crystal	symmetry	case	functional	remark	result
an isolated pair of neutral Be and Cd atoms	-	lowest electronic state found, head-on collision, by centre-of-mass energy	scalar-relativistic r²SCAN	not checked against measurements	minimum approach distance at an energy of 1000 eV 0.3631 angstrom; minimum approach distance at an energy of 3000 eV 0.2257 angstrom
Ni adatom on free-standing tetravacancy graphene (missing one C and its 3 nearest neighbours)	-	in its adsorbed configuration	r²SCAN+rVV10	-	Bader charge of Ni 0.61 e; shortest Ni-C distance 1.77 angstrom
titanium nitride (TiN)	Fm-3m, no. 225	-	PBEsol on rescaled r²SCAN geometries	not checked against measurements	area-normalized bulk ballistic conductance G_bal/A along [1-21] at room temperature 1.30 ×10¹⁵ S/m²
amorphous SiO2 with 4.1 OH/nm²	-	reaction O-[C3H9Si]* + HfCp(NMe2)3 → O-Hf(C5H5)(NMe2)2* + [C3H9Si]NMe2 (HfCp(NMe2)3 = (cyclopentadienyl)tris(dimethylamido)hafnium) at a full inhibitor layer of (dimethylamino)trimethylsilane (bound by SiMe3(NMe2) + H* → SiC3H9* + C2H7N; 2.8 per nm²), less one molecule per cell,, 1.45 nm² periodic slab, gas held at 10 Pa	transition-state theory on ωB97M-V//r²SCAN+rVV10	not checked against measurements; one patch of a glass that a learned potential made; the slab has a lower form; with estimated vibrations	log10 of the surface reaction rate constant relative to the adsorbed state, k in s⁻¹, T = 250 °C -11.7
gaseous YO(OH)	-	name: hydroxooxoyttrium	ωB97X-D3(BJ)	-	ZPE 0.401 eV
bare amorphous InGaZnO4	-	surface In atom (bonded to 4 O, and to F of the adsorbate; 1.2 Å below the adsorbate-free surface's top heavy atom) beside reacted ClF3 (split into ClF2 (on In and O) and F (on Zn)), coverage 0.86 per nm²	r²SCAN on r²SCAN+rVV10 geometries	one small patch, and a learned potential made the glass; other products may be lower	Bader charge on In in the ground state 1.90 e; Bader atomic charge q(In) in the core-hole final state, hole charge counted 2.34 e
the reaction Ru(CO)* → Ru* + CO* on Ru(10-11)	-	-	RPBE//rev-vdW-DF2	-	activation barrier relative to the adsorbed reactant 0.04 eV
a Ge dangling bond (backed by three Ge) near the interface of GeO2 on Ge(001)	-	1.5 Å into the Ge from interface 2	HSE06	one site in one model	total spin moment in charge state 0 1 μ_B; shortest interatomic distance from the Ge atom to a bonded neighbor, Ge, charge state 0 2.422 angstrom; IAO charge of the Ge atom, charge state 0 -0.05 e; Hirshfeld spin population of the most spin-polarized atom, Ge, charge state 0 0.55 μ_B